[PW91] ZrCu2Cd (Fm-3m): DOS within ~0.2 eV of EF = 0.350 states/eV per atom, average band velocity magnitude at EF = 5.310 10⁵ m/s
[PBEsol] MnCo (P-6m2), (11-20) surface, 7.3 Å film (remark: doubtful): DOS within ~0.2 eV of EF = 2.026 states/eV per atom